First-principles data

When an In atom (neighbours O at 2.12, 2.12, 2.15, 2.16 and 2.23 Å; nearest metal Zn at 3.19 Å; 3.91 Å from the defect) at an O vacancy with one H 3.8 Å away (charge 0; as H on metal; the missing O was bonded to 1 In and 2 Zn; the metals nearest to the vacant site are Zn at 1.8 Å, In at 1.9 Å, Zn at 2.1 Å, Zn at 2.5 Å and Zn at 3.2 Å) in InGaZnO4 in a low-density amorphous state at 5.24 g/cm³ is calculated with LAK on r2SCAN geometries (remark: a learned potential made the glass; this form is never the stable one in HSE06), the net s spin on the atom (in its PAW sphere) is 0.002 electrons, the net p spin on the atom (in its PAW sphere) is 0.001 electrons and the net d spin on the atom (in its PAW sphere) is 0.000 electrons.